Crystal, Space group, Case, Functional, Remark, E_surf [J/m^2]
VCrB4(10-13) slab, P6/mmm, -, r2SCAN meta-GGA, -, 2.5
ordered Hg0.25Zn0.75S(210) slab, Pmn2_1, -, r²SCAN+rVV10, -, 0.5
LiMgPtAl(210) slab, F-43m, -, DFT (PBEsol), -, 1.3
In4Sb2S9(100) slab, P2_1/m, -, r²SCAN+rVV10, -, 0.4
La2Pd2Ge, C2/c, (11-3) surface, r2SCAN meta-GGA, -, 1.0
BaNiO2(111) slab, Cmcm, no spin, r2SCAN meta-GGA, -, 1.1
YCu3Ni4O12(110) slab, Im-3, -, r2SCAN meta-GGA, -, 1.7
La3Zn2Ga9(130) slab, Immm, -, r2SCAN meta-GGA, perhaps lowered by a distortion, 0.8
KInO2(10-17) slab, R-3m, -, r2SCAN meta-GGA, -, 0.7
NbO(310) slab, Pm-3m, -, r2SCAN meta-GGA, -, 2.0
YSc2Mg2, I4/mmm, (001) surface, DFT (PBEsol), -, 1.0
Sr5Al3F19(121) slab, I4/m, -, r2SCAN meta-GGA, -, 0.7
LiLa20Ag3S32(102) slab, I-4, -, r2SCAN meta-GGA, -, 0.7
Ca2Pt4Zn3(001) slab, Cmce, -, r2SCAN meta-GGA, -, 1.3
Sr7Au5, C2/m, (10-1) surface, r2SCAN meta-GGA, -, 0.5
HfZr5N5(101) slab, C2/m, -, r2SCAN meta-GGA, -, 1.6
Cr5(PO4)4(11-3) slab, P-1, -, r²SCAN+U+rVV10, -, 0.9
Pd2Si(112) slab, I4/mmm, -, r2SCAN meta-GGA, -, 1.3
Mn4Fe3Al(100) slab, C2/m, -, r2SCAN meta-GGA, -, 2.0
Sc5O7(001) slab, C2/m, -, r2SCAN meta-GGA, -, 1.2
Zr2Ni6Cu, C2/m, "(11-2) surface, no spin", r2SCAN meta-GGA, -, 2.4
Sc2AsSe(10-12) slab, P6_3/mmc, -, r2SCAN meta-GGA, -, 1.1
Mg4CdAl3Cr4S16, P2/m, (001) surface, r2SCAN meta-GGA, -, 0.6
SrNi2Ge2(001) slab, I4/mmm, no spin, r2SCAN meta-GGA, -, 1.1
Ca7PbCu16S16, P-3m1, (0001) surface, r2SCAN meta-GGA, -, 0.4
Tl24PbHg7Br40(103) slab, I-4m2, -, r2SCAN meta-GGA, perhaps lowered by a distortion, 0.1
AgIn2AsS2(11-1) slab, Cc, -, r²SCAN+rVV10, -, 0.6
Pr2Co2Al(001) slab, Immm, -, r2SCAN meta-GGA, -, 0.8
InGa15Mo8O48, Fmm2, (010) surface, r2SCAN meta-GGA, -, 0.7
La4SiO2(103) slab, I4/mmm, -, r2SCAN meta-GGA, -, 0.8
TiGe2O6(101) slab, P4_2/mnm, -, r²SCAN+rVV10, -, 1.3
HfTa2B4(114) slab, Immm, -, r2SCAN meta-GGA, -, 3.4